Calculated properties

TiCrCN [R3m, no. 160], (0001) in-plane biaxial strain of -3% by DFT-PBE (remark: doubtful) -> largest on-site spin moment 0.886 Bohr magnetons